Within HSE03, a sheet of GeSSe (on the lattice of SnSSe) is found to have a calculated minimum vertical band gap of 1.157 eV.
Within PET-OMAD-S+D3(BJ) (machine-learned potential), AuAg$_{3}$I$_{4}$ (P3m1) is found to have a formation energy per atom of -0.29 eV atom⁻¹.
Ni$_{2}$NH (P$\bar{4}$m2) was studied in BLYP, where its mean carrier speed at the Fermi energy equals 1.666 10⁵ m/s.
AlSc$_{2}$YN$_{4}$ (P2/m) was studied in PET-MAD-S 1.6+D3(BJ) (machine-learned potential), where its average volume per atom equals 11.4 Å³ per atom.
CsGeBr2I (Amm2) was studied in DFT-PBEsol, where its direction-averaged hole mass m$_{h}$ (harmonic mean) equals 0.059 m_0.
Ge2S3Se (P3m1) was studied in optB88-vdW, where its near-Fermi-level density of states (DOS, window half-width ≈ 0.2 eV) equals 0.166 states/eV per atom.
Within GFN1-xTB (tight binding), Ni$_{3}$CoSi$_{8}$ (Cmmm) (uniaxial strain ∥ [001]: +1.5%) is found to have an average volume per atom of 14.6 Å³ per atom.
ZnAg$_{6}$Si (Pmm2) (+2.25% equibiaxial strain in (001)) was studied in PBE+D3(BJ), where its near-Fermi-level density of states (DOS, window half-width ≈ 0.2 eV) equals 0.258 states/eV per atom.
Within DFT-PBE, GeCSi$_{6}$ (Pm) (-3% equibiaxial strain in (001)) (remark: doubtful) is found to have an E(ε) − E(0) of 21.92 meV atom⁻¹.
Ga$_{2}$PSb (R3m) (under 8 GPa pressure) was studied in PET-MAD-S 1.6 (machine-learned potential), where its average volume per atom equals 22.0 Å³ per atom.
A 2D form of titanium chloride TiCl3 (on the lattice of AlCl3) was studied in DFT-PBE, where its net magnetization equals 0.25 Bohr magnetons per atom.
Within PET-MAD-S 1.6 (machine-learned potential), SnNaHBr$_{2}$ (P4/mmm) is found to have a second-order elastic constant C$_{11}$ of 68.43 GPa, a second-order elastic constant C$_{12}$ of 19.91 GPa, a second-order elastic constant C$_{13}$ of -0.13 GPa, a second-order elastic constant C$_{33}$ of 54.56 GPa and a second-order elastic constant C$_{44}$ of -2.51 GPa.
Within DFT-PBE, Sn$_{4}$Ni$_{5}$Co$_{3}$Mo$_{4}$ (P$\bar{4}$3m) is found to have a formation energy per atom of 0.12 eV atom⁻¹.
Within DFT-PBE, Al$_{4}$CuNi (P4/mmm) (with the lattice vectors of PtCuAl$_{4}$) is found to have an average nearest-neighbor distance of 2.537 Å and an average Ni-site bond length (10 nearest neighbors) of 2.599 Å.
Within DFT-PBE, TiYO$_{3}$ (Pm$\bar{3}$m) (with the lattice vectors of YAlO$_{3}$) is found to have a near-Fermi-level density of states (DOS, window half-width ≈ 0.2 eV) of 0.304 states/eV per atom.
AgNi2Sn (Fm-3m) was studied in DFT-PBE, where its formation energy per atom equals -0.06 eV atom⁻¹.